Formula	Symmetry	Theory	Average DOS within approximately ±0.4 eV of the Fermi level [states/eV per atom]
TaW	No. 40	GGA-PBEsol	0.871